Computed values

thermal ALD of Ir on Ir(111) from Ir(EtCp)(chd), then O2, then H2 (doses: 10 Pa for 2 s then 100 Pa for 10 s then 100 Pa for 10 s, with 5 s purges, chd: 1,3-cyclohexadiene) was studied in a mean-field microkinetic model on r²SCAN+rVV10//rev-vdW-DF2 (worse than guessing on published processes) (remark: this model missed its lab check; the model has no sink for the precursor's carbon, so any that stays limits growth; self-limited growth), where its net Ir growth per cycle (300 °C) equals 1.5 atoms/nm² and its net Ir growth per cycle (400 °C) equals 1.5 atoms/nm². Within a mean-field microkinetic model on optB88-vdW//rev-vdW-DF2 (worse than guessing on published processes), thermal ALD of IrSi on Si-terminated IrSi(011) (axes b < a < c) from IrCl(CO)3, then SiH3CH3 (doses: 10 Pa for 2 s then 100 Pa for 10 s, with 5 s purges) (remark: this model missed its lab check; growth from the precursor alone may be false; the model has no sink for the precursor's carbon, so any that stays limits growth; some by-products' volatility is assumed; unlimited, CVD-like growth from an endless supply of gas, off the film's composition; the amount may depend on the film's assumed reach) is found to have a net Ir growth per cycle (400 °C) of 56 atoms/nm² and a net Si growth per cycle (400 °C) of 94 atoms/nm².